[RPBE + harmonic transition-state theory on rescaled rev-vdW-DF2 geometries and vibrations] diffusion of subsurface N toward the Al/Sc-terminated Al₃Sc(111) surface, N overlayer of areal density 4.6 nm⁻² (4 atoms per cell), most weakly held atom rising from its optimal site 2.15 to 4.3 Å beneath the surface to its optimal site no more than 2.15 Å beneath it, remainder left adsorbed (remark: not checked against measurements): base-10 logarithm of the rate constant in s⁻¹ at 200 °C = 2.8, base-10 logarithm of the rate constant in s⁻¹ at 300 °C = 4.6, base-10 logarithm of the rate constant in s⁻¹ at 400 °C = 5.8
[r²SCAN ΔSCF on r²SCAN+rVV10 geometries] gaseous triethylborane (BEt3), B atom (bonded to 3 C), single molecule in vacuum: binding energy E_b of the boron 1s level with respect to the vacuum level on a scale anchored to one measured peak = 195.32 eV, B 1s binding energy shift relative to B bonded to 3 Cl in gas-phase BCl₃ = -4.66 eV, initial-state contribution to the boron 1s chemical shift from boron with 3 bonded chlorine neighbours in BCl₃ vapour = -4.98 eV, screening term in ΔE_B(B 1s) relative to B bound to 3 Cl in BCl₃(g) = 0.32 eV
[r²SCAN+rVV10] a 5-atom Pd cluster on bare AlN(10-10), unreacted with the surface (remark: this method missed its lab check; a larger cell may hold a lower, longer shape): energy of the heaped or upright form less the flat-lying form = 0.04 eV
[LAK on r²SCAN geometries] amorphous InGaZnO₄ with a low mass density of 5.24 g cm⁻³, H atom (neighbours Ga at 1.64 Å (which has 3 O), Ga at 1.85 Å (3 O); nearest O at 2.71 and 2.76 Å) at an O vacancy holding two H (charge 0; as two H on metals; the missing O was bonded to 2 Ga and 1 Zn; nearest metals Ga at 1.7 Å, Ga at 1.9 Å, Zn at 3.4 Å, In at 3.9 Å and Ga at 4.1 Å) (remark: such values missed their lab check, which had only other elements; a learned potential made the glass): C_Q(²H) = 0.088 MHz, EFG asymmetry parameter η = 0.10